Simulation summary

formula, functional, remark, E_m of the Ti interstitial/interstitialcy along [1-10] [eV], E_m of the Ti interstitial/interstitialcy along [33-2] [eV]
Ti diffusing along the Σ11 (113)[1-10] STGB of fcc Al, PBEsol, the same calculation in r2SCAN missed its lab check; may depend on the cell's width, 0.61, 1.33